crystal, space group, method, strong-absorption onset (α = 10 μm⁻¹) [eV], power reflection coefficient at 589 nm [%], n at 589 nm, extinction coefficient at 589 nm, n at 193 nm, extinction coefficient at 193 nm
Al1 In1 Ir2 Mg2 Ti2, "P-4m2, tetragonal", MVS, 1.616, 57.46, 5.829, 2.858, 1.508, 2.312